Q: What does PET-OMat-S+D3(BJ) (machine-learned potential) give for Bi3Te2S (space group P-3m1)?
A: The average volume per atom is 31.5 Å^3/atom.

Q: What does PET-OMat-S (machine-learned potential) give for BiCo6InN2 (space group P4/mmm)?
A: The C44 is 59.78 GPa.

Task: estimate the DFT (PBEsol) result for LiCoOSe (space group R3m) (at 1.5 GPa) (remark: without LO-TO splitting).
Answer: highest optical phonon frequency at Γ 407 cm⁻¹

Task: estimate the DFT (PBEsol) result for ordered Ta0.5Nb0.5Bi (space group Pc).
Answer: volumetric mass density 12.85 g cm⁻³, average nearest-neighbor distance 2.846 Å, lattice constant a 5.373 Å, b lattice parameter 5.374 Å, unit-cell edge length c 6.751 Å and interaxial angle β in the conventional cell 113.4 °

Q: What does SCAN give for ordered Au2Sb0.25As0.75 (space group Amm2) (remark: doubtful: it includes the strain energy of another functional's geometry)?
A: The formation enthalpy is 0.13 eV atom⁻¹.

Q: What does DFT (PBEsol) give for Ga2B3P5 (space group Imm2) (ε_[001] = +1.2%, uniaxial)?
A: The average volume per atom is 14.7 Å^3/atom.

Task: estimate the DFT (PBEsol) result for Hg2Mn3O5 (space group I4/mmm).
Answer: volumetric mass density 8.462 g cm⁻³, average nearest-neighbor distance 2.016 Å, lattice constant a 2.879 Å, unit-cell edge length c 30.59 Å and average Hg-site bond length (6 nearest neighbors) 2.691 Å

Experiment gives GeTe (R3m) a formation enthalpy of -33.4 kJ/mol, or -0.173 eV/atom (298 K).
Q: What does WC give for GeTe (germanium(II) telluride) (space group P6_3/mmc)?
A: The formation enthalpy is -0.05 eV atom⁻¹.